Simulation summary

When SnPbGe2Si2 (Cm, no. 8) is calculated with MACE-MPA-0 (machine-learned potential), the bulk elastic modulus is 52 GPa.